Computed values

Task: estimate the DFT (r2SCAN) result for ordered Mg0.5Zn1.5Pt in P6/mmm.
Answer: free-carrier plasma energy without interband screening 5.33 eV, smallest principal value of unscreened ħω_p 4.10 eV, lowest plasmon energy ħω_pl 13.71 eV, quasi-static Q_LSPR (−ε1/ε2) at 633 nm 0.69, absorptance averaged over the solar spectrum in the opaque limit 32 % and visible light transmittance of a 10 nm film 33 %

Q: What does DFT (r2SCAN) give for Cr3AsN in I4/mcm?
A: The zz component of the As electric-field-gradient tensor in its principal axis system is -6.10 ×10²¹ V/m², the EFG asymmetry (As) is 0.00, the As quadrupolar coupling magnitude is 45.9 MHz, the highest zero-field quadrupole resonance frequency of the As nuclei is 22.9 MHz, the zz component of the N electric-field-gradient tensor in its principal axis system is 0.21 ×10²¹ V/m² and the EFG asymmetry (N) is 0.00.

Q: What does DFT (r2SCAN) give for Ti6RhIr in Cmmm?
A: The mean Bader basin volume V_Bader of Ti is 12.4 Å3, the mean Bader basin volume V_Bader of Rh is 24.1 Å3 and the mean Bader basin volume V_Bader of Ir is 26.8 Å3.

Task: estimate the r2SCAN+rVV10 result for N2O3 (dinitrogen trioxide) in P212121.
Answer: splitting of the top two valence bands 0.00 eV